tetragonal Ca2LaIn9 [I4/mmm], I4/mmm ordering, 56% unlike pairs | r²SCAN+SOC (remark: doubtful: it includes the strain energy of another functional's geometry) | formation energy per atom -0.46 eV/atom
Ba4AsBr5 [Immm] | HSE06 | calculated electronic band gap 2.23 eV
rhombohedral Fe6C3N2 [R-3m] | MACE-MPA-0 (machine-learned potential) (remark: doubtful: it relaxed to a cell whose proportions differ from the given one's by over 8%) | C44 17.62 GPa | Poisson's ratio from the Hill-averaged bulk and shear moduli 0.447 | polycrystalline P-wave velocity 5.280 km s⁻¹ | polycrystalline shear wave velocity 1.636 km s⁻¹ | elastic-constant Debye temperature TD 263.1 K
orthorhombic tridymite (SiO2) [C2221], +1.8% [001]/[100] shear strain | PBEsol+D3 (remark: doubtful) | directional harmonic mean hole mass ⟨1/mh*⟩⁻¹ 2.748 m_e
monoclinic LaAu2GaO4 [C2/m] | HSE06 | mean distance d_avg of the 6 nearest atoms from the Ga site 2.076 Å
monoclinic ordered Ta1.5Nb0.5Ru [C2/m] | GGA-PBEsol | V/N 16.2 Å³/atom
tetragonal ordered Sc0.6Ga0.4N [I-4m2] | SevenNet-l3i5 (machine-learned potential) | C44 69.18 GPa | Poisson's ratio from the Hill-averaged bulk and shear moduli 0.340 | polycrystalline P-wave velocity 7.396 km s⁻¹ | polycrystalline shear wave velocity 3.646 km s⁻¹ | elastic-constant Debye temperature TD 511.4 K
hexagonal InCuGa2O4 [P-6m2] | r²SCAN | formation energy per atom -1.60 eV/atom